{"compound": "tetragonal Cs6Te2S", "space_group": "I4/mmm", "method": "HSE", "calculated bandgap energy [eV]": 2.7}
{"compound": "PNO4", "space_group": "P21", "method": "r²SCAN+rVV10", "ρ_calc [g/cm³]": 2.30, "E_coh [eV atom⁻¹]": 4.55}
{"compound": "orthorhombic Ga2InMn4Hf2C3", "space_group": "Cmcm", "method": "r²SCAN", "average volume per atom [Å³/atom]": 13}
{"compound": "tetragonal RuCoBaO5", "space_group": "P42/mmc", "method": "r²SCAN", "formation energy [eV atom⁻¹]": -1.6}
{"compound": "tetragonal IrMn3", "space_group": "I4/mmm", "method": "r²SCAN", "average volume per atom [Å³/atom]": 14}
{"compound": "Pd5TlGe", "space_group": "P4/mmm", "method": "derived from r²SCAN and from the RPA on formation and cohesion (on r²SCAN's orbitals)", "unsigned error in the DFT E_form relative to RPA [eV atom⁻¹]": 0.02}
{"compound": "rhombohedral In4C4PH12F13", "space_group": "R3m", "method": "r²SCAN", "formation energy [eV atom⁻¹]": -1.4}
{"compound": "orthorhombic SrMnO6S", "space_group": "Pnma", "method": "r²SCAN+U", "largest atomic magnetic moment [μ_B]": 2.47, "Js [T]": 0.00, "energy by which FM order is favored over the best competing order [meV per magnetic atom]": -8}
{"compound": "triclinic Co2SrGeO6", "space_group": "P-1", "method": "r²SCAN+U", "magnetic moment per atom [Bohr magnetons per atom]": 0.0}
{"compound": "orthorhombic CrNi2S4", "space_group": "Imma", "method": "r²SCAN", "formation energy [eV atom⁻¹]": -0.7}
{"compound": "tetragonal Sc2Cd2Ba3As2O5 (001)", "space_group": "I4/mmm", "method": "r²SCAN", "remark": "may be polar", "surface formation energy [J/m²]": 0.9}
{"compound": "monoclinic NbHfSi2", "space_group": "Pc", "method": "r²SCAN", "average volume per atom [Å³/atom]": 16}
{"compound": "orthorhombic Al3PdY2LaSi2", "space_group": "Amm2", "method": "r²SCAN", "elastic shear modulus [GPa]": 54, "Young's modulus E [GPa]": 135}
{"compound": "orthorhombic Ag2O3", "space_group": "Fdd2", "experiment": "density = 7.084 g/cm³", "method": "r²SCAN", "ρ_calc [g/cm³]": 7.00, "E_coh [eV atom⁻¹]": 2.90}
{"compound": "ZrO(NO3)2", "space_group": "Pbcn", "method": "r²SCAN+rVV10", "ρ_calc [g/cm³]": 3.30, "formation energy ΔEcp relative to the most competing phases [meV atom⁻¹]": 67, "E_coh [eV atom⁻¹]": 4.80}
{"compound": "trigonal Cu3RuMnAs", "space_group": "P3m1", "method": "r²SCAN", "magnetic moment per atom [Bohr magnetons per atom]": 0.7}